MgPdF6 in R-3, at 600 K; DFT-r2SCAN; frequency below which heat is carried in 100 nm grains (50%): 73 cm-1; frequency below which heat is carried in 100 nm grains (90%): 221 cm-1
Sr3SmRhO6 in R-3c, at 600 K; DFT-r2SCAN; lattice thermal conductivity within one 100 nm grain (a): 1.8 W/(m K); lattice thermal conductivity within one 100 nm grain (b): 1.8 W/(m K); lattice thermal conductivity within one 100 nm grain (c): 2.9 W/(m K)
orthorhombic Ba$_{2}$SiO$_{4}$ in Pnma, #62; DFT-r2SCAN; static permittivity: 16
GaSc$_{3}$C in Pm$\bar{3}$m, #221, negative charge carriers (e⁻); r2SCAN + spin-orbit coupling (remark: The undoped crystal's own electrons and holes change the coefficient by 10 μV/K or more up to 10²⁰ per cm³ at 300 K, up to 10²⁰ at 600 K and up to 10²¹ at 900 K, and the second set's often at heavier doping and lower temperature too. Those values hang on the overlap, and on giving electrons and holes the same relaxation time. r2SCAN can close a real gap. HSE06 gives these bands no gap); Seebeck coefficient at 900 K (doping 1e+18 per cm³): -10 μV/K; Seebeck coefficient at 900 K (doping 1e+19 per cm³): -12 μV/K; Seebeck coefficient at 900 K (doping 1e+20 per cm³): -29 μV/K; Seebeck coefficient at 900 K (doping 1e+21 per cm³): -95 μV/K